[RPBE] Ni2ThSi2 (103) surface [#139] (remark: on (103), nearest to Si): DFT-RPBE energy of side-by-side N2 dissociation products = -0.83 eV
[RPBE] RuNbP (210) surface [#62] (remark: on (210), nearest to P and Ru): DFT-RPBE energy of side-by-side N2 dissociation products = -0.82 eV